First-principles data

formula; case; functional; Hirshfeld charge on the Co in the product [e]
gas-phase reaction CoCp(CO) + Si(OOH)(OSiH3)3 → CoH(OOSi(OSiH3)3)Cp(CO); "second reactant: a molecular model of a hydroperoxide; surface modeled: silica"; ωB97X-D3(BJ); 0.12